Calculated properties

reaction CH3C(CH2)C(CH3)CHO* + O* → CH3C(CH)C(CH3)CHO* + OH* on the Ru(10-15) surface by RPBE//rev-vdW-DF2 (remark: not checked against measurements) → ΔE_rxn (species adsorbed separately) 1.05 eV
(101) surface of α-cristobalite SiO2 with a single-silanol density of 4.9 nm⁻², Cl atom (in Cl3H3MoN2; bonded to Mo; one of 2 alike) of the adsorbed product of the step O-MoCl4* + N2H4 → O-MoCl3(NHNH2)* + HCl (earlier: MoCl5 binds at O-H and loses Cl as HCl), coverage 0.61 per nm² by HSE06 ΔSCF on r2SCAN+rVV10 geometries (remark: not checked against measurements; the product may have lower forms) → ΔBE(Cl 2p3/2) vs. Cl bonded to H in HCl(g) -2.30 eV
MeOH adsorbed on Ge(100)-(2×1), with one Cl on each dimer atom, coverage 0.78 per nm², intact by rev-vdW-DF2//r2SCAN+rVV10 (remark: not checked against measurements) → adsorption energy E_ads (negative = exothermic) -0.32 eV
gas-phase dissociative ionization e⁻ + CoCl2(tmeda) → CoCl(tmeda)⁺ + Cl + 2 e⁻, tmeda: tetramethylethylenediamine by r2SCAN-D4//ωB97X-D3(BJ) (remark: not checked against measurements) → thermochemical threshold at 0 K 9.73 eV